Computed values

Q: What does HSE06-D3(BJ)//r²SCAN+rVV10 with a CCSD(T) cluster correction give for the etch step (*O)3Si(OH) + HF(g) → (*O)2SiF(OH) + *OH (HF breaking the Si-O back bond) on amorphous SiO2 with 1.4 free OH per nm² (at the Si that starts bonded to O at 1.62, O at 1.63, O at 1.65 and O at 1.66 Å, whose 1.66 Å bond breaks, 1.45 nm² cell) (remark: not checked against measurements; one patch of a glass that a learned potential made; one site of one small amorphous model; the surface is metastable, as it has a lower form)?
A: The adsorption energy before reaction (negative if bound) is -0.34 eV and the reaction energy (from the separated reactants to the product) is -1.93 eV.

Task: estimate the HSE06-D3(BJ)//r²SCAN+rVV10 result for the etch step (*Ge)2(*GeH)SiF + HF(g) → (*Ge)(*GeH)SiF2 + *GeH (HF breaking the Si-Ge back bond; Ge in place of three of the site's Si neighbours) on Si(100)-(2×1), with one H on each dimer atom (1.18 nm² cell) (remark: not checked against measurements).
Answer: adsorption energy before reaction (negative if bound) -0.31 eV and reaction energy (from the separated reactants to the product) -0.53 eV